Computed values

We ran r²SCAN+rVV10 with HSE06 band edges on a Cd_Ag center in AgCd2AlTe4 (space group I-42m) (growth conditions most conducive to defect formation) and found that its formation energy with Fermi level at valence band top (charge +1) is -0.59 eV, its formation energy with Fermi level at valence band top (charge 0) is 1.22 eV and its formation energy with Fermi level at valence band top (charge -1) is 3.51 eV. We ran r²SCAN with HSE06 band edges on a Li_i center in MgSeO3 (magnesium selenite) (space group Pnma) (growth conditions most conducive to defect formation) (remark: further charges may be stable) and found that its formation energy with Fermi level at valence band top (charge +1) is 0.55 eV.